Simulation summary

| Formula | Symmetry | Functional | Remark | Mixing enthalpy with respect to I$\bar{4}$ HfZr$_2$TiO$_8$ and I$\bar{4}$ HfGe$_2$TiO$_8$ [meV/atom] |
|---|---|---|---|---|
| HfZrGeTiO$_8$ | I$\bar{4}$ | MACE-MPA-0+D3(BJ) (machine-learned potential) | doubtful: the cell and its end members may not have kept one structure | -46.74 |